Calculated properties

crystal, space group, case, theory, remark, result
ZrSi2-type HfSi2, -, at 4 gigapascals, AM05, -, mean density of states in a window of roughly ±0.2 eV centred on E_F 0.212 states/eV per atom
MoP2, Cmc2_1, (100) in-plane biaxial strain of -2%, DFT (LDA), -, mean density of states in a window of roughly ±0.2 eV centred on E_F 0.178 states/eV per atom; E(ε) − E(0) 16.12 meV/atom; mean in-plane stress (negative in compression) -9.065 GPa
Ag2HgPbSTe3, Cm, -, r2SCAN+rVV10, -, mean density of states in a window of roughly ±0.2 eV centred on E_F 0.227 states/eV per atom
RhP, Pnma, -, DFT-HSE06, -, mean density of states in a window of roughly ±0.2 eV centred on E_F 0.305 states/eV per atom
CoAu2CuSn2, Immm, +1.5% strain applied along the [100] axis, AM05, not the ground state, mean density of states in a window of roughly ±0.2 eV centred on E_F 0.671 states/eV per atom; spin polarization around the Fermi energy -35.93 %; maximum site-projected spin moment 0.896 μ_B
InAlPSb, R3m, (0001) in-plane biaxial strain of -2.4%, WC, -, mean density of states in a window of roughly ±0.2 eV centred on E_F 0.128 states/eV per atom
NbMoS3Se, P3m1, "+1.5% [11-20] uniaxial strain, lateral dimensions fixed", rVV10, -, mean density of states in a window of roughly ±0.2 eV centred on E_F 0.534 states/eV per atom; E(ε) − E(0) 2.330 meV/atom; uniaxial stress σ (positive in tension) 2.419 GPa
Lu2PtAl3, R-3m, -, MS2, -, mean density of states in a window of roughly ±0.2 eV centred on E_F 0.552 states/eV per atom